Simulation summary

With r2SCAN+rVV10, we obtain for LaI (P63/mmc) a density of 6.50 g/cm³, an energy above competing phases of 122 meV/atom, a cohesive energy of 4.01 eV/atom and a states at Fermi level of 0.71 per eV per atom.
With DFT-r2SCAN, we obtain for LiTaSiO5 (Cc) a density of 5.13 g/cm³, an energy above competing phases of 11 meV/atom and a cohesive energy of 6.53 eV/atom.
Calculations on RaSnSe2 (Pm) (treated as non-magnetic) with vdW-DF-cx yield a density of 6.54 g/cm³.
Calculations on Sc5Ti3C2 (P-3m1) with DFT-PBE yield a calculated band gap of 0.00 eV.
Calculations on Ta5W2Os2Cu (R-3m) with DFT-PBE yield a magnetic moment of 0.00 μB/atom.
Calculations on La9Ni (P-6m2) with DFT-PBE yield a formation energy of -0.02 eV/atom.
With DFT-HSE06, we obtain for K4Hf5O12 (P-3m1) a magnetic moment of 0.00 μB/atom.
With DFT-PBE, we obtain for ArAl2F6 (Fd-3m) a magnetic moment of 0.00 μB/atom.